DFT results

r2SCAN with semicore states predicts that an In atom (bonded to 6 O at 2.12 to 2.30 Å) in non-crystalline InGaZnO$_{4}$ formed by cooling at 3 kelvin per picosecond (quenched sample no. 5, free of defects) (remark: such values missed their lab check, which had only other elements; a learned potential made the glass) has a ¹¹⁵In quadrupole coupling C_Q (eQV_zz/h) of 121 MHz.